[ωB97M-V//PBE0-D3(BJ)] gas-phase reaction S(OMe)2 → SH(OMe) + HCHO (remark: not checked against measurements; spin-contaminated): ΔH‡ (298 K), one step = 345.7 kJ mol⁻¹, single-step Gibbs free energy barrier at 298 K and 1 bar = 345 kJ mol⁻¹, single-step Gibbs free energy barrier at 500 K and 1 bar = 345 kJ mol⁻¹, single-step Gibbs free energy barrier at 700 K and 1 bar = 346 kJ mol⁻¹
[ωB97M(2) with measured sublimation enthalpies] the reaction Ir(C2H4)2(acac)(g) + 0.05072 (CH3)3CNH2(g) → Ir(s) + 19/23 Hacac(g) + 0.2246 CH3CCH(g) + 2 C2H4(g) + 0.05072 HCN(g) + 8/23 CO(g), Hacac: acetylacetone (enol), acac: acetylacetonate (remark: the same calculation in ωB97M-V missed its lab check): ΔH_rxn(298 K) = 1.09 eV